Computed values

formula; space group; functional; V/N [Å^3/atom]
monoclinic Ru2Ir intermetallic; C2/m; r²SCAN; 13.7